Crystal & Case & Functional & Remark & Smallest-magnitude principal value of the ¹⁴N hyperfine tensor [MHz] & ¹⁴N A-tensor eigenvalue of intermediate magnitude [MHz] & ¹⁴N HFC tensor principal value of greatest magnitude [MHz] & Core-polarization correction to the ¹⁴N Fermi-contact hyperfine coupling [MHz] \\
\hline
β-trisilicon tetranitride & interstitial titanium atom, charge 0, spin 1, about Ci symmetry, nucleus: N with 3 Si at 1.73 to 1.74 Å, 3.29 Å from the atom with the most spin, mean of 2 alike & hybrid DFT (HSE06) & this charge is never the stable one & 2.39 & 2.42 & 3.71 & -0.22 \\